DFT results

YRhPO in P4/nmm, tetragonal / DFT (PBEsol) / DOS near E$_F$ (about ±0.2 eV) 0.475 states/eV per atom / Voigt–Reuss–Hill shear modulus 52.53 GPa / Young's modulus (Voigt–Reuss–Hill average) 137.5 GPa / c$_{11}$ 231.6 GPa / c$_{12}$ 94.72 GPa / c$_{13}$ 79.41 GPa
La$_2$Cu$_3$Ge in Fmmm, orthorhombic, neutral vacancy on the Cu sublattice (VCu) (site 2 of 2), 36-atom host supercell, chemical potentials taken from the elemental phases / DFT (r2SCAN) / E$_{form}$ 0.84 eV
ordered W$_{0.5}$Mo$_{1.5}$CuAl$_5$ in Cmmm, orthorhombic, neutral Cu-on-Mo antisite (CuMo) (next to 12 Al), 32-atom host supercell, chemical potentials taken from the elemental phases / r2SCAN+SOC (remark: doubtful: it includes the strain energy of another functional's geometry) / E$_{form}$ 1.72 eV
Ca$_2$Zn$_3$In in Cm, monoclinic, (010) surface, film thickness 4.5 Å / hybrid DFT (HSE06) / vacuum work function 3.17 eV